Computed values

Within r²SCAN, YOs3B2 (P6/mmm) is found to have a formation energy per atom of -0.37 eV per atom. Mg2ZnTeO6 (P-1, No. 2) was studied in PBE0, where its formation energy per atom equals -1.91 eV per atom. Within r²SCAN, AcPd3 (Pm-3m, No. 221) is found to have a r2SCAN resistivity of a square wire of width 8 nm at room temperature of 18.8 μΩ·cm. Within r²SCAN, β-LiPb is found to have a mass per unit volume of 8.01 g/cc, an E_compound − E_competing phases of -27 meV atom⁻¹, a cohesive energy of 2.52 eV per atom and a density of states at the Fermi energy of 0.32 per eV per atom.